First-principles data

compound	symmetry	system	functional	remark	result
AlPS$_{3}$Se	P1	(001)-plane biaxial strain: +0.8%	MS-PBEl	-	E$_{strain}$ 0.165 meV per atom; avg. in-plane stress (+ = tension) 0.181 GPa
SnSi$_{6}$C	P$\bar{4}$2m	(001)-plane biaxial strain: +1.2%	hybrid DFT (HSE06)	-	E$_{strain}$ 2.992 meV per atom; avg. in-plane stress (+ = tension) 2.122 GPa
cinnabar HgTe	-	(11$\bar{2}$0)-plane biaxial strain: -2%	DFT (PBEsol)	-	E$_{strain}$ 4.609 meV per atom; avg. in-plane stress (+ = tension) -1.264 GPa
powellite (CaMoO$_{4}$)	-	(110)-plane biaxial strain: +3%	DFT (LDA)	-	E$_{strain}$ 9.515 meV per atom; avg. in-plane stress (+ = tension) 4.131 GPa
GaAlN2	I-42d	+2.4% biaxial strain in the (100) plane, other dimensions held	MS-B86bl	-	E$_{strain}$ 15.16 meV per atom; avg. in-plane stress (+ = tension) 8.769 GPa
MgZnS2	P3m1	+2% uniaxial strain along [1-100]	DFT (r2SCAN)	-	E$_{strain}$ 1.933 meV per atom; longitudinal stress in uniaxial tension (+) or compression (−) 1.479 GPa
GaGeP	P3m1	+3% shear strain between [0001] and [11-20]	DFT (PBEsol)	-	E$_{strain}$ 2.702 meV per atom; σ$_{shear}$ 1.372 GPa
MgTlBiCl$_{6}$	P312	(11$\bar{2}$0)-plane biaxial strain: -2.4%	DFT (PBEsol)	-	E$_{strain}$ 2.175 meV per atom; avg. in-plane stress (+ = tension) -0.473 GPa
ordered Ba$_{0.5}$Sr$_{0.25}$Ca$_{0.25}$O	P2/m	[100]–[010] shear strain: +1.8%	DFT (r2SCAN)	-	E$_{strain}$ 0.810 meV per atom; σ$_{shear}$ 0.790 GPa
Ga2AlBP4	R3m	-2.25% biaxial strain in the (11-20) plane, other dimensions held	GFN1-xTB (tight binding)	-	E$_{strain}$ 13.35 meV per atom; avg. in-plane stress (+ = tension) -5.113 GPa
beta-NaFeO2-type MgSiN$_{2}$	-	(001)-plane biaxial strain: +0.8%	DFT (PBEsol)	-	E$_{strain}$ 1.654 meV per atom; avg. in-plane stress (+ = tension) 3.069 GPa
SrCuO$_{6}$I	P312	uniaxial strain ∥ [1$\bar{1}$00]: +1.5%, transverse dimensions constant	DFT (r2SCAN)	doubtful: two programs disagree under PBEsol	E$_{strain}$ 1.889 meV per atom; longitudinal stress in uniaxial tension (+) or compression (−) 2.940 GPa
ordered Ge$_{0.5}$Sn$_{0.5}$S$_{1.5}$Te$_{0.5}$	P3m1	(0001)-plane biaxial strain: -1.5%	rVV10	doubtful	E$_{strain}$ 1.880 meV per atom
rock-salt ZnO	Fm$\bar{3}$m	-0.5% [001] uniaxial strain	AM05	-	E$_{strain}$ 0.116 meV per atom; longitudinal stress in uniaxial tension (+) or compression (−) -0.818 GPa
CaIn$_{2}$PbBr$_{6}$	R3	+3% [0001] uniaxial strain	SevenNet-0 (machine-learned potential)	-	E$_{strain}$ 0.568 meV per atom; longitudinal stress in uniaxial tension (+) or compression (−) 0.144 GPa
cubic BN	-	[110]–[001] shear strain: +1.5%	DFT (LDA)	-	E$_{strain}$ 1.916 meV per atom; σ$_{shear}$ 7.170 GPa
ordered Ga$_{0.8}$Al$_{0.2}$Sb	Imm2	[001]–[010] shear strain: +4.5%	DFT (PBEsol)	-	E$_{strain}$ 7.009 meV per atom; σ$_{shear}$ 1.731 GPa
LiInTe$_{2}$	P$\bar{3}$m1	-1.5% [11$\bar{2}$0] uniaxial strain	DFT (r2SCAN)	-	E$_{strain}$ 1.096 meV per atom; longitudinal stress in uniaxial tension (+) or compression (−) -0.878 GPa
CdCN$_{2}$	I$\bar{4}$2d	(100)-plane biaxial strain: +0.75%	DFT (PBEsol)	-	E$_{strain}$ 0.366 meV per atom; avg. in-plane stress (+ = tension) 0.477 GPa
Sr3Al2As4	C2/c	+0.75% biaxial strain in the (100) plane	DFT (r2SCAN)	-	E$_{strain}$ 0.933 meV per atom; avg. in-plane stress (+ = tension) 0.724 GPa
WMoSiGe3	Cm	+1% uniaxial strain along [100]	MACE-MPA-0 (machine-learned potential)	-	E$_{strain}$ 1.491 meV per atom; longitudinal stress in uniaxial tension (+) or compression (−) 3.152 GPa
ordered In$_{0.5}$Ga$_{0.5}$As$_{0.25}$Sb$_{0.75}$	Pmm2	(100)-plane biaxial strain: +2%	DFT (r2SCAN)	-	E$_{strain}$ 7.935 meV per atom; avg. in-plane stress (+ = tension) 2.052 GPa
SnCd$_{4}$Se$_{5}$	I$\bar{4}$	(001)-plane biaxial strain: +3%	r2SCAN+rVV10+SOC	-	E$_{strain}$ 4.255 meV per atom; avg. in-plane stress (+ = tension) 0.728 GPa
cassiterite (SnO$_{2}$)	-	(100)-plane biaxial strain: -0.75%	rigid-ion Morse (force field)	-	E$_{strain}$ 1.378 meV per atom; avg. in-plane stress (+ = tension) -2.475 GPa
orthorhombic perovskite LaGaO$_{3}$	-	(001)-plane biaxial strain: +0.75%	DFT (PBEsol)	-	E$_{strain}$ 1.046 meV per atom; avg. in-plane stress (+ = tension) 1.864 GPa
zinc-blende GaAs	F$\bar{4}$3m	[110]–[001] shear strain: +2.25%	DFT (PBEsol)	-	E$_{strain}$ 1.976 meV per atom; σ$_{shear}$ 1.231 GPa
La3CuSnSe7	P63	ε_[11-20] = -1.5%, uniaxial	DFT (PBEsol)	-	E$_{strain}$ 1.310 meV per atom; longitudinal stress in uniaxial tension (+) or compression (−) -1.098 GPa
BaBi$_{2}$Al$_{2}$O$_{7}$	R32	(0001)-plane biaxial strain: -0.75%	DFT (r2SCAN)	-	E$_{strain}$ 0.892 meV per atom; avg. in-plane stress (+ = tension) -1.078 GPa
ordered Mg$_{0.5}$Cd$_{0.5}$Te	P$\bar{4}$m2	(001)-plane biaxial strain: +1.2%	PET-OMAD-S+D3(BJ) (machine-learned potential)	-	E$_{strain}$ 0.844 meV per atom; avg. in-plane stress (+ = tension) 0.367 GPa
CsNaSeF6	P312	-2% biaxial strain in the (0001) plane	PET-MAD-S 1.6 (machine-learned potential)	-	E$_{strain}$ 2.072 meV per atom; avg. in-plane stress (+ = tension) -0.844 GPa
CaO$_{2}$	C2/c	(001)-plane biaxial strain: -4.5%	DFT (PBEsol)	-	E$_{strain}$ 34.61 meV per atom; avg. in-plane stress (+ = tension) -10.40 GPa
Sr$_{4}$HfPbO$_{8}$	P2/m	[001]–[010] shear strain: +4.5%	PET-MAD-S 1.6 (machine-learned potential)	-	E$_{strain}$ 6.091 meV per atom; σ$_{shear}$ 2.840 GPa